formula & space group & case & method & remark & result & experiment \\
\hline
CdS$_{2}$Zn & Pmm2, #25 & neutral Cd vacancy (VCd) (site 1 of 2), 24-atom host supercell, chemical potentials taken from the elemental phases & r2SCAN & - & formation energy 4.3 eV & - \\
BaGa$_{3}$Pt & I4mm, #107 & - & PET-MAD-S 1.6 (machine-learned potential) & - & lowest optical phonon at the zone centre (negative if imaginary) 76.92 cm⁻¹ & - \\
Cu$_{2}$MnS$_{4}$Si & I-42m, #121 & (100)-oriented surface, 10.6 Å thick film & PBEsol & - & net magnetic moment 0.6 μB/atom & - \\
AlIn$_{3}$N$_{4}$ & Pm, #6 & - & HSE06 & - & calculated widest gap near the Fermi level 1.361 eV; calculated gap between filled and empty levels 1.361 eV & - \\
In$_{7}$Pd$_{3}$ & Im-3m, #229 & Hf substitutional on In (HfIn) (7-fold site), on 1 of 28 sublattice sites & SOGGA & - & density of states within about 0.4 eV of the Fermi level 0.268 states/eV per atom & - \\
HgTl & Pm-3m & (110) surface, 8.0 Å film & PBEsol & - & calculated band gap 0.0 eV & - \\
AsAu$_{2}$Pd$_{10}$Sb & I4/mmm, #139 & - & r2SCAN & - & density of states within about 0.4 eV of the Fermi level 0.487 states/eV per atom; energy of mixing from Pd5AuAs and Pd5AuSb in the P4/mmm structure 7.626 meV/atom & - \\
AuOSc$_{3}$ & I4/mcm, #140 & neutral O vacancy (VO), 30-atom host supercell, chemical potentials taken from the elemental phases & MACE-MPA-0 (machine-learned potential) & - & formation energy 6.8 eV & - \\
B11 AgTi & P4/nmm, #129 & Na substitutional on Ti (NaTi), on 1 of 16 sublattice sites & r2SCAN & - & substitution energy 2.6 eV & - \\
C$_{2}$OTi$_{6}$ & P4$_{2}$/mnm, #136 & (001)-oriented surface, 18.3 Å thick film & HSEsol & - & calculated band gap 0.0 eV & - \\
BGaInP$_{3}$ & Imm2, #44 & neutral In-on-Ga antisite (InGa), 30-atom host supercell, chemical potentials taken from the elemental phases & PET-OMat-S (machine-learned potential) & - & formation energy 0.9 eV & - \\
Ga$_{3}$InSTe$_{3}$ & P3m1, #156 & neutral In-on-S antisite (InS), 32-atom host supercell, chemical potentials taken from the elemental phases & MACE-MPA-0 (machine-learned potential) & doubtful: it includes the strain energy of another functional's geometry & formation energy 2.2 eV & - \\
Sc6AgTe2 & P-62m & - & PET-OMat-S (machine-learned potential) & without LO-TO splitting & highest zone-center phonon frequency 218 cm-1 & - \\
NbO-type tungsten mononitride & - & (110)-oriented surface, 12.5 Å thick film & r2SCAN & - & surface energy 3.6 J/m2 & - \\
chalcopyrite CdGeP2 & I-42d & - & PBEsol & - & formation energy -0.1 eV/atom & formation enthalpy = -97.2 kJ/mol \\
Au$_{2}$MgY & P6$_{3}$/mmc, #194 & Mn substitutional on Mg (MnMg), on 1 of 8 sublattice sites & mBEEF & - & density of states within about 0.4 eV of the Fermi level 0.506 states/eV per atom; spin polarisation near the Fermi level -0.92 %; net spin moment of the cell 4.125 μB; largest spin moment on one atom 4.282 μB & - \\